Calculated properties

Task: estimate the result of a mean-field microkinetic model on RPBE//rev-vdW-DF2 (worse than guessing on published processes) for thermal Ir ALD (substrate: Ir(211), pulse order: Ir(C₂H₄)₂(acac), O₃, H₂) (doses: 10 Pa for 2 s then 100 Pa for 10 s then 100 Pa for 10 s, with 5 s purges, acac: acetylacetonate) (remark: this model missed its lab check; every site acts as a step edge in the model; the model has no sink for the precursor's carbon, so any that stays limits growth; etching; that may be false, as this functional puts deposition too far uphill; etching may be this functional's error).
Answer: net areal density of Ir atoms added per cycle at 100 °C -6.6e+06 atoms/nm², net areal density of Ir atoms added per cycle at 200 °C -5.8e+06 atoms/nm², net areal density of Ir atoms added per cycle at 300 °C -5.3e+06 atoms/nm² and net areal density of Ir atoms added per cycle at 400 °C -4.9e+06 atoms/nm²